formula, symmetry, case, experiment, theory, calculated energy gap [eV]
orthorhombic AlScYN3, "Imm2, #44", "under uniaxial strain of +2.4% in the [001] direction, other dimensions fixed", -, DFT-PBE, 0.5
Ga2S2Se, P-3m1, -, -, PBE+SOC, 0.0
tetragonal TiO2, "P4_2/nmc, #137", pressure: 8 GPa, TiO2 (TiO2(B)): band gap = 3.0 eV (n-type), DFT (LDA), 2.3
monoclinic ordered GeS0.375Se0.625, "C2/m, #12", -, -, DFT-PBEsol, 0.0
orthorhombic Ga3PBiSb, "Imm2, #44", -, -, PBE+D3(BJ), 0.0
trigonal ordered AlP0.5As0.5, "P3m1, #156", -, -, HSE06@PBE, 2.0
trigonal ordered Sn0.2Si0.8C, "P3m1, #156", -, -, GLLB-SC, 1.9
Co2Cu, P-3m1, -2% biaxial strain in the (0001) plane, -, DFT-PBEsol, 0.0
C15 Al2Sc, -, -, "band gap = 0 eV (C15 (Cu2Mg type), a metal, no gap)", DFT-r2SCAN, 0.0
Pb2ZrTiO6, P4mm, -, -, GW (G₀W₀@PBE), 3.6
orthorhombic TaLi3Se2Te2, "Cmm2, #35", -, -, DFT-PBEsol, 2.0
trigonal SnCdP2, "P3m1, #156", +0.5% uniaxial deformation along [11-20], "unstrained SnCdP2 (chalcopyrite, I-42d): band gap = 1.17 eV (298 K, direct)", DFT-PBE, 0.0
cubic Al3BN4, "P-43m, #215", "(001) biaxial strain, ε = +2.4%", -, HSE06@PBE, 4.4
rhombohedral HgNaBr2, "R-3m, #166", -, -, DFT-PBEsol, 0.0
monoclinic Co2LiS2O2, "Cm, #8", -, -, DFT (LDA), 0.0
cubic Y4Sb2Te3, "P-43m, #215", with the lattice vectors of Y4As2Te3, -, revPBE, 0.0